| crystal | functional | remark | result |
|---|---|---|---|
| single chromium adatom on suspended monolayer TiS$_{2}$ (1T polytype) without defects | rev-vdW-DF2 on r2SCAN+rVV10 geometries | not checked against measurements; assumes that the spin changes freely | barrier to pass through the sheet from where it lands 1.82 eV |
| single tin adatom on suspended monolayer PtSe$_{2}$ (1T polytype) without defects | RPBE on r2SCAN+rVV10 geometries | not checked against measurements; a trap on the path costs more to leave | barrier to pass through the sheet from where it lands 1.64 eV |
| single Cr atom on freestanding monolayer 1H-MoS$_{2}$ with one Mo and three adjacent S atoms removed from the upper face | HSE06+rVV10 on r2SCAN+rVV10 geometries | not checked against measurements; leaving the opening costs more | barrier to pass through the sheet from where it lands (from above) 0.26 eV; barrier to pass through the sheet from where it lands (from below) 0.07 eV |
| one In atom on a free-standing octahedral (1T) PtS$_{2}$ monolayer missing one S atom from its upper face | RPBE on r2SCAN+rVV10 geometries | not checked against measurements | barrier to pass through the sheet from where it lands (from above) 2.55 eV; barrier to pass through the sheet from where it lands (from below) 2.31 eV |
| one Y atom on free-standing graphene with a four-atom hole (one C and its three neighbours) | rev-vdW-DF2 on r2SCAN+rVV10 geometries | not checked against measurements; a trap on the path costs more to leave; leaving the opening costs more | barrier to pass through the sheet from where it lands 0.12 eV |
| one Al atom on a free-standing octahedral (1T) TiS$_{2}$ monolayer missing one S atom from its upper face | rev-vdW-DF2 on r2SCAN+rVV10 geometries | not checked against measurements | barrier to pass through the sheet from where it lands (from above) 1.41 eV; barrier to pass through the sheet from where it lands (from below) 1.47 eV |
| single V atom on suspended graphene with a one-ring pore (six C atoms removed) and O substituted at its 6 rim sites | r2SCAN+rVV10 | not checked against measurements; the atom falls into the opening, which then holds it; leaving the opening costs more | barrier to pass through the sheet from where it lands 0.00 eV |
| one nickel atom on an unsupported 1T-HfSe$_{2}$ monolayer with two selenium vacancies, one on each side, at the closest possible distance | HSE06+rVV10 on r2SCAN+rVV10 geometries | not checked against measurements; the empty opening is metastable | barrier to pass through the sheet from where it lands 1.20 eV |
| single Pb atom on freestanding monolayer h-BN with a tetravacancy (one N and its three nearest neighbours missing) | r2SCAN+rVV10 | not checked against measurements; leaving the opening costs more | barrier to pass through the sheet from where it lands 0.07 eV |
| one Ru atom on free-standing monolayer h-BN with a single N vacancy | RPBE on r2SCAN+rVV10 geometries | not checked against measurements; leaving the opening costs more | barrier to pass through the sheet from where it lands (from above) 4.09 eV; barrier to pass through the sheet from where it lands (from below) 4.09 eV |
| one Mo atom on free-standing monolayer 1T-PtSe2 with two Se vacancies, one in each face and as close as they can be | rev-vdW-DF2 on r2SCAN+rVV10 geometries | not checked against measurements; may not be converged; a trap on the path costs more to leave; leaving the opening costs more | barrier to pass through the sheet from where it lands 0.23 eV |
| one Re atom on free-standing pristine monolayer 1T-HfS2 | RPBE on r2SCAN+rVV10 geometries | not checked against measurements | barrier to pass through the sheet from where it lands 1.65 eV |